{"formula": "zeta-Fe2N-type CV₂", "xc": "r2SCAN", "DOS near EF (about ±0.4 eV) [states/eV per atom]": 0.586}
{"formula": "cementite-type Cr₃C", "xc": "HSE06", "calculated Eg [eV]": 0.00}